DFT results

Compound	Space group	System	Theory	Result
SrBa2As2	P-3m1	-	PBEsol	atomic volume 35.0 Å³/atom
Pb3MgS4	P4/mmm	biaxially strained by +3% in the (001) plane	HSE06	εzz (z normal to the (001) plane) -0.946 %